{"compound": "gas-phase negative ion formation via e⁻ + SbF2Br → SbF2 + Br⁻", "method": "B2GP-PLYP-D3(BJ)//ωB97X-D3(BJ)", "remark": "not checked against measurements", "thermodynamic threshold (T = 0 K) [eV]": -0.23}
{"compound": "SiHFCl⁺ formation from gas-phase SiHF2Cl (e⁻ + SiHF2Cl → SiHFCl⁺ + F + 2e⁻)", "method": "r2SCAN-D4//ωB97X-D3(BJ)", "remark": "not checked against measurements", "thermodynamic threshold (T = 0 K) [eV]": 14.84}